Calculated properties

Q: What does rev-vdW-DF2 give for the dissociation of adsorbed CH3CH(CH3)OH into adsorbed CH3C(CH3)OH and H on F-precovered Mo(110) (10.7 F atoms per nm²) (supercell area of 1.12 nm²) (remark: the layer has a lower arrangement that the search missed; the barrier may be too high, as the path starts above the reactants' lowest state; the barrier may be too low, as DFT didn't follow the whole path)?
A: The C-H separation at the saddle point for the dissociating bond is 1.84 angstrom, the magnitude of the imaginary frequency at the transition state in the rigid-slab approximation is 390 1/cm, the Q_ads^TS (Bader, net) is 0.22 e and the ΔE_ZPE‡ for the forward reaction is -0.20 eV.

Task: estimate the rev-vdW-DF2 result for COOH adsorbed on the Ru(10-15) surface with 1.8 preadsorbed acetylacetonate ligands per nm² (1.69 nm² cell, acac: acetylacetonate).
Answer: nearest surface Ru distance from adsorbate O 2.12 angstrom, nearest surface Ru distance from adsorbate C 2.02 angstrom, length of the longest O-C bond within the adsorbed species 1.34 angstrom and intra-adsorbate O–H bond length 0.98 angstrom

Task: estimate the r2SCAN meta-GGA result for a Zn atom (neighbours O at 1.98, 1.99 and 2.01 Å; H at 1.76 Å; nearest metal Zn at 2.96 Å; 1.76 Å from the defect) at an O vacancy holding two H (charge +2; as one H on metal and a hydroxyl; the missing O was bonded to 1 In and 3 Zn; nearest metals Zn at 1.9 Å, Zn at 2.0 Å, In at 2.2 Å, Zn at 2.2 Å and Zn at 2.8 Å) in amorphous indium-zinc oxide (1:2 In:Zn) (remark: such values missed their lab check; a learned potential made the glass).
Answer: zinc-67 quadrupolar coupling C_Q -17.0 MHz and asymmetry parameter η of the electric field gradient tensor 0.72

Task: estimate the ωB97X-D3(BJ) result for the gas-phase ligand exchange Nb((CH3)3CN)(N(CH3)2)3 + SiH2I2 → Nb((CH3)3CN)(N(CH3)2)2I + SiH2IN(CH3)2.
Answer: S(TS) − ΣS(isolated starting reactants) at 298 K and 1 bar for step 2 of 2 on the singlet path -219.5 J/(mol K) and change in zero-point energy from the free reactants to the transition state of step 2 of 2 on the singlet surface 10.0 kJ mol⁻¹

Q: What does transition-state theory on r2SCAN+rVV10 give for the reaction Si-O + H2 → Si-H + H-O of one molecule with one Si-O bond in amorphous ZrSiO4 (at one 1.67 Å bond picked for a low product, with the attacked Si bonded to 4 O, and the leaving O to 1 Si and 2 Zr at angles of 98° and 105° to the bond) (remark: not checked against measurements; a learned potential made the glass; the search is unsure in glasses with a metal; no tunnelling or back reaction)?
A: The log10 of the rate constant in s⁻¹ from the pre-reaction complex at 400 °C is -2.0, the reaction rate per bond at 400 °C in equilibrium with a gas reservoir at 1 bar (log10 of the value in s⁻¹) is -6.8, the log10 of the rate constant in s⁻¹ from the pre-reaction complex at 900 °C is 3.8 and the reaction rate per bond at 900 °C in equilibrium with a gas reservoir at 1 bar (log10 of the value in s⁻¹) is -1.0.

Task: estimate the LAK on r2SCAN geometries result for an O atom (bonded to 3 In; 2.70 Å from the defect) at an O vacancy holding two H (charge 0; as two H on metals; the missing O was bonded to 3 In; nearest metals In at 1.8 Å, In at 2.2 Å, In at 2.3 Å, In at 3.1 Å and In at 3.3 Å) in amorphous In-Zn oxide (In:Zn = 5:1) (remark: such values missed their lab check; a learned potential made the glass; includes a lasting rearrangement of the glass).
Answer: ¹⁷O C_Q 4.45 MHz

Task: estimate the r2SCAN meta-GGA result for Ru substituting for Ni at the coincidence interface of NiAl(110) with N-terminated wurtzite AlN(000-1) (most stable site, one solute atom per 0.93 nm², matched at 8:11 surface cells, rotated by 12.4°, AlN strained by 3.7% and -2.7%) (remark: an idealized interface, with no sites tried inside the AlN).
Answer: minimum Ru-Al distance from the solute 2.44 angstrom, minimum Ru-Ni distance from the solute 2.73 angstrom, net atomic charge of the Ru solute (Bader) -3.10 e and Voronoi volume of the Ru solute 12.3 Å3

Q: What does B3LYP-D4/C-PCM give for the reaction of HCl with Hf(OH)F2–OHf(OH)3 (model compound for HfO2) that cleaves the Hf–O linkage in aqueous solution (microsolvated by 3 additional H2O, c(preassociated etchant) = 1 mol/L, entering ligand first adds to the metal center) (remark: this method missed its lab check; the metal has fewer neighbors than in many solids, so may react far more easily than its film; the metal may hold too few waters; ωB97M-V's barriers on metals are below measured ones; forms with a further bridge, which can be much lower, were left out)?
A: The Gibbs free energy increase at 25 °C between the two points that define the ωB97M-V barrier is 58.3 kJ mol⁻¹.

Q: What does r2SCAN+rVV10 give for an F atom (bonded to Si of the surface; F-surface Si 1.58 Å; one of 2 alike) of the adsorbed product of the step WF5* → WF4* + F* (earlier: WF6 dissociates at its bond to F) on clean (0001) surface of β-Si3N4 (areal coverage of 0.67 per square nanometer) (remark: the surface is metastable, as it has a lower form; the product may have lower forms)?
A: The vertical position with respect to the top non-H surface atom prior to adsorption is 0.8 angstrom.

Task: estimate the BEEF-vdW on rev-vdW-DF2 geometries result for an ordered monolayer of the phosphonic acid C7H9O3P (R-PO(OH)2 → RPO3H* + ½ H2, R = benzyl) on bare (111)-oriented nickel surface (remark: this kind of calculation missed its lab check).
Answer: energetically most favorable coverage on a per-molecule basis (out of 3.21, 3.85 and 4.81) 3.21 molecules/nm²

Task: estimate the HSE06 at r2SCAN's lattice result for an aluminum–tin defect pair (Al_Si–Sn_Si) in quartz (SiO2) (space group P3221, no. 154) (C1-symmetric defect with net charge 0).
Answer: average Al–O bond length over 3 bonds to the defect Al 1.703 angstrom

Q: What does r2SCAN meta-GGA give for interstitial zinc (Zn_i) diffusion in W (space group Pm-3n, no. 223) (remark: this method missed its lab check)?
A: The highest saddle-point energy relative to the substitutional solute is 6.09 eV.

Task: estimate the PBE0-D3(BJ)//ωB97X-D3(BJ) result for the homogeneous gas reaction in which InH(CH3)2 and SiH4 swap ligands to yield InH2(CH3) and SiH3CH3 (remark: not checked against measurements).
Answer: reaction enthalpy ΔH_r (298 K) -22.0 kJ mol⁻¹

Q: What does spin-polarized r2SCAN+rVV10 on geometries relaxed without spin give for a shorted capacitor of wurtzite Al0.67Sc0.33N (0001) between Pt(111) electrodes (8 cation planes thick, ordered alloy with zigzag chains of the rarer cation, fcc Pt strained to fit the film, abrupt single-domain model, with Ta in place of the metal of the electrode's first plane at its top interface, polarized away from the top interface) (remark: the same calculation in HSE06 missed its lab check; an electrode reconstructed)?
A: The φ_Bn at the interface where P points from the electrode into the film is 0.81 eV, the electron Schottky barrier height with polarization pointing toward the interface is 2.28 eV, the hole Schottky barrier height with polarization pointing away from the interface is 2.60 eV and the hole SBH at the interface on the head side of the polarization vector is 1.13 eV.

Task: estimate the binary-encounter-Bethe (BEB) theory on G0W0 levels//ωB97X-D3(BJ) result for gaseous PHF2 (name: difluorophosphine) (remark: not checked against measurements).
Answer: rate coefficient for ionization by electron impact (Maxwell–Boltzmann distribution, k_BT_e = 2 eV) 6.3e-17 m³/s, rate coefficient for ionization by electron impact (Maxwell–Boltzmann distribution, k_BT_e = 3 eV) 6e-16 m³/s, rate coefficient for ionization by electron impact (Maxwell–Boltzmann distribution, k_BT_e = 5 eV) 4.7e-15 m³/s and rate coefficient for ionization by electron impact (Maxwell–Boltzmann distribution, k_BT_e = 10 eV) 2.9e-14 m³/s

Q: What does rev-vdW-DF2 with spin-orbit coupling give for a bilayer of α-In2Se3-type In2S3 (fourfold side up) on α-In2Se3-type In2S3 (fourfold side down) in AbBcA BaCcB stacking (at +2% biaxial strain, sites lettered from the bottom, anions in capitals) (remark: not checked against measurements)?
A: The vacuum-aligned VBM (upper-side vacuum as zero, at 0.44 of the Γ-to-K path) is -5.596 eV, the layer-resolved VBM weight (layer 1, numbered bottom to top) is 50 %, the layer-resolved VBM weight (layer 2, numbered bottom to top) is 50 %, the CBM at Γ vs. vacuum (top surface) is -4.945 eV, the contribution of layer 1 from the bottom to the conduction band minimum is 51 % and the contribution of layer 2 from the bottom to the conduction band minimum is 49 %.